Simulation summary

Crystal  Space group  Case  Theory  Remark  Result
As2MgO6  C2/m, No. 12  -  PET-OMat-S (machine-learned potential)  -  K0 55 GPa
fluorite SrF2  Fm-3m  (110) surface, 8.0 Å film  DFT (LDA)  -  electron affinity (EA) 1.13 eV
barium selenite (010)  P21/m, No. 11  11.3 Å film  HSE06@PBE  -  computed energy gap 4.92 eV
InGa2As3  P3m1  neutral Ga-on-As antisite (next to 3 Ga and 1 In), 24-atom cell, from the pure elements  PBE+D3  doubtful: it includes the strain energy of another functional's geometry  formation energy E_f 1.63 eV